compound	system	functional	remark	core-level In 3d binding-energy shift (relative to its element's mean in the defect-free film) [eV]
amorphous InGaZnO$_{4}$ quenched at 270 K/ps	In atom (with a share of the trapped electrons; neighbours O at 2.17, 2.24, 2.26, 2.26 and 2.49 Å; nearest metal In at 2.95 Å; 4.81 Å from the defect) at an O vacancy holding one H (charge -1; as H on metal; the missing O was bonded to 2 In and 1 Ga; nearest metals Ga at 1.6 Å, In at 2.1 Å, In at 2.7 Å, Ga at 3.5 Å and Ga at 3.6 Å)	LAK ΔSCF on r²SCAN geometries	not checked against measurements; a learned potential made the glass; it may ionize in a larger cell; metals trap two of the electrons, and in HSE06 such forms are almost never as stable as charge +1; without the cell's charged background, about 0.2 eV higher per unit of positive charge	-0.16